First-principles data

1. tetragonal Sc2CuGa2 in P4/mbm: r²SCAN ΔHf -0.56 eV per atom
2. tetragonal MgHg2Zn2Se5 in I-4m2: PBEsol+D3(BJ) (remark: doubtful: it includes the strain energy of another functional's geometry) ΔHf -0.50 eV per atom
3. tetragonal Hf4Ni3P8 in P-4m2: LDA (remark: doubtful: it includes the strain energy of another functional's geometry) ΔHf -1.02 eV per atom
4. Sn3SiO8 in C222: MACE-MPA-0 (machine-learned potential) ΔHf -1.93 eV per atom
5. Co4SiGe in Pmn21: HSE06 (remark: doubtful: it includes the strain energy of another functional's geometry) ΔHf -0.10 eV per atom
6. monoclinic bismuth dioxide (BiO2) in C2/c: PBEsol+D3(BJ) (remark: doubtful: it includes the strain energy of another functional's geometry) ΔHf -1.00 eV per atom
7. trigonal NaLiNb2Se4 in P-3m1: r²SCAN ΔHf -1.23 eV per atom
8. hexagonal Ba3IrC3N3 in P63/m: r²SCAN ΔHf -0.82 eV per atom
9. Sc3Pd2Al3Si in P-62m: r2SCAN+SOC ΔHf -0.77 eV per atom
10. orthorhombic PbSnSeTe in Pmm2: PET-OMAD-S (machine-learned potential) ΔHf -0.40 eV per atom
11. tetragonal Ni6Co8AlRu in I4/mmm: PBEsol ΔHf -0.03 eV per atom
12. hexagonal IrZn2Ge in P63/mmc: MACE-MPA-0 (machine-learned potential) ΔHf -0.21 eV per atom
13. monoclinic ScInS3 in P21/m: r2SCAN+D3(BJ) ΔHf -1.50 eV per atom
14. hexagonal Mg2RhAl3 in P63/mmc: PET-OMat-S (machine-learned potential) ΔHf -0.44 eV per atom
15. monoclinic Ti3VMoC5 in Cm: rMS-RPBEl ΔHf -0.65 eV per atom
16. monoclinic Cs2Ge3Te5 in C2/m: LDA (remark: doubtful: it includes the strain energy of another functional's geometry) ΔHf -0.39 eV per atom